Computed values

formula  symmetry  theory  bulk modulus B [GPa]
In13P11S3  P3  r2SCAN+rVV10  54
monoclinic AlVO4B  P21/c  r2SCAN+U  183
tetragonal AlGa5In4Cu10S20  I-4  DFT-r2SCAN  80
cubic ZnCo3  Fm-3m  DFT-r2SCAN  187